First-principles data

Calculations on the reaction N-AlEt2* + N2H4 → N-AlEt(NHNH2)* + C2H6 (co-reactant's ligand exchange; following N-H* + AlEt3 → N-AlEt2* + C2H6; the grafted Al is bonded to one N and two NH2 of the surface) on β-Si3N4(0001) surface with 6.0 NH2/nm² and 6.0 NH/nm² (in-plane supercell area of 1.50 nm²) with r²SCAN+rVV10 yield a highest occupied level of the slab (after the step, with any gaseous product gone, relative to vacuum) of -4.59 eV, a lowest unoccupied level of the slab (after the step, with any gaseous product gone, relative to vacuum) of -0.94 eV and a change in the cell's outward dipole (after the step, with any gaseous product gone, from the surface before the step) of -0.12 e Å. With r²SCAN+rVV10, we obtain for the reaction O-H* + SiMe2Cl2 → O-SiMe2Cl* + HCl (first ligand exchange) on α-cristobalite SiO2(101) surface with 4.9 single silanol groups/nm² (in-plane supercell area of 1.63 nm²) a highest occupied level of the slab (after the step, with any gaseous product gone, relative to vacuum) of -7.64 eV, a lowest unoccupied level of the slab (after the step, with any gaseous product gone, relative to vacuum) of -1.24 eV and a change in the cell's outward dipole (after the step, with any gaseous product gone, from the surface before the step) of 0.34 e Å. Calculations on the reaction O-H* + O-Sn(NMe2)3* → (O)2Sn(NMe2)2* + HNMe2 (later ligand exchange; following O-H* + Sn(NMe2)4 → O-Sn(NMe2)3* + HNMe2; the grafted Sn is bonded to two O and one OH of the surface) on hydroxylated monoclinic HfO2(001) surface bearing 7.6 bridging OH per nm² (in-plane supercell area of 1.06 nm²) with r²SCAN+rVV10 yield a highest occupied level of the slab (after the step, with any gaseous product gone, relative to vacuum) of -5.11 eV, a lowest unoccupied level of the slab (after the step, with any gaseous product gone, relative to vacuum) of -1.74 eV and a change in the cell's outward dipole (after the step, with any gaseous product gone, from the surface before the step) of 0.23 e Å. With r²SCAN+rVV10, we obtain for the etch step (*Ge)GeF3 + HCl(g) → *GeH + GeClF3(g) (HCl breaking the last Ge-Ge back bond; once the site has reacted with 2 HF) on slab of Ge(111) whose top-layer atoms are each capped with one H (simulation cell of 1.25 nm²) (remark: its k-points omit Γ, so the gap may be too wide; may include the relief of strain in an etched pit) a highest occupied level of the slab (after the step, with any gaseous product gone, relative to vacuum) of -4.71 eV and a lowest unoccupied level of the slab (after the step, with any gaseous product gone, relative to vacuum) of -3.15 eV. Calculations on the etch step Cl2(g) → Cl (on a further Si) + Cl (on the site's neighbour Si), with the surface's Si-Si parted, and Si-H formed (the first reaction of Cl2 near the Si-Si back bond of (*GeH)(*Si)2SiH) on Si0.5Ge0.5(100)-(2×1):H (one H per dimer atom) (near the site: one Si that starts bonded to Si at 2.35, Ge at 2.38, Ge at 2.40 and Ge at 2.41 Å, 1.22 nm² cell) with r²SCAN+rVV10 (remark: its k-points omit Γ, so the gap may be too wide; one random arrangement of the alloy) yield a highest occupied level of the slab (before the step, relative to vacuum) of -5.06 eV and a lowest unoccupied level of the slab (before the step, relative to vacuum) of -3.37 eV. With r²SCAN+rVV10, we obtain for the etch step (*N)(*O)2Si(NH2) + HF(g) + HF(g) → (*O)2SiF(NH2) + *NH + HF(g) (HF breaking the Si-N back bond, with a second HF as the proton's relay) on amorphous Si2N2O with 1.7 NH2, 3.4 OH and 3.4 NH per nm² (at the Si that starts bonded to O at 1.63, O at 1.64, N at 1.71 and N at 1.72 Å, whose 1.72 Å bond breaks, 1.18 nm² cell) (remark: one patch of a glass that a learned potential made; one site of one small amorphous model; the surface is metastable, as it has a lower form) a highest occupied level of the slab (before the step, relative to vacuum) of -5.58 eV and a lowest unoccupied level of the slab (before the step, relative to vacuum) of -1.15 eV. With r²SCAN+rVV10, we obtain for the reaction O-AlMeCl* + O → O-AlCl(CH2)* + OH (hydrogen abstraction by a radical; following O-H* + AlMe2Cl → O-AlMeCl* + CH4; the grafted Al is bonded to one O and two OH of the surface) on hydroxylated α-Al2O3(0001) (15.3 bridging OH nm⁻²) (in-plane supercell area of 1.37 nm²) a highest occupied level of the slab (after the step, with any gaseous product gone, relative to vacuum) of -5.72 eV, a lowest unoccupied level of the slab (after the step, with any gaseous product gone, relative to vacuum) of -2.81 eV and a change in the cell's outward dipole (after the step, with any gaseous product gone, from the surface before the step) of 0.03 e Å. Calculations on the reaction Si-H* + TaF5 → Si-TaF4* + HF (ligand exchange on a hydrogen-ended surface) on Si(100)-(2×1), with one H on each dimer atom (1.18 nm² cell) with r²SCAN+rVV10 (remark: its k-points omit Γ, so the gap may be too wide) yield a highest occupied level of the slab (before the step, relative to vacuum) of -5.25 eV, a lowest unoccupied level of the slab (before the step, relative to vacuum) of -3.56 eV and a highest occupied level of the slab (after the step, with any gaseous product gone, relative to vacuum) of -5.44 eV.